Computed values

At the DFT (r2SCAN) level, Ba3Si6O12N2 in P-3 shows a max. polar LO freq. of 1129 cm^-1.

According to r²SCAN and HSE06, monoclinic copper(II) fluoride has a max. polar LO freq. of 620 cm^-1.

At the r²SCAN and r²SCAN+rVV10 level, Sr3TeS2 in P-3m1 shows a max. polar LO freq. of 267 cm^-1.

At the DFT (r2SCAN) level, BaBe(PO4)F in Cc shows a max. polar LO freq. of 1155 cm^-1.

At the r²SCAN+U and HSE06 level, CaLaFeCrO6 in Pc shows a max. polar LO freq. of 742 cm^-1.

At the DFT (r2SCAN) level, Rh(SO4)F in P-1 shows a max. polar LO freq. of 1171 cm^-1.

At the DFT (r2SCAN) level, scandium dioxide in C2/m shows a max. polar LO freq. of 672 cm^-1.

At the DFT (r2SCAN) level, BaGeB2Se6 in P1 shows a max. polar LO freq. of 628 cm^-1.

According to DFT (r2SCAN), Pb3Zr2TiO9 in Cm has a max. polar LO freq. of 735 cm^-1.

According to DFT (r2SCAN), Li4SrN2 in I41/amd has a max. polar LO freq. of 754 cm^-1.

According to r²SCAN and r²SCAN+rVV10, BaAs in P-62m has a max. polar LO freq. of 169 cm^-1.

At the r²SCAN and r²SCAN+rVV10 level, SrCa5Se6 in C2/m shows a max. polar LO freq. of 264 cm^-1.

According to DFT (r2SCAN), aluminate sodalite Sr4Al6O12Se has a max. polar LO freq. of 929 cm^-1.

At the r²SCAN and HSE06 level, CuMg2O3 in C2/m shows a max. polar LO freq. of 728 cm^-1.

At the r²SCAN and PBEsol+U level, Zn4MnSe4S in Imm2 shows a max. polar LO freq. of 313 cm^-1.

According to r²SCAN and r²SCAN+rVV10, ordered Hg0.5Cd0.5Te in Pmn21 has a max. polar LO freq. of 157 cm^-1.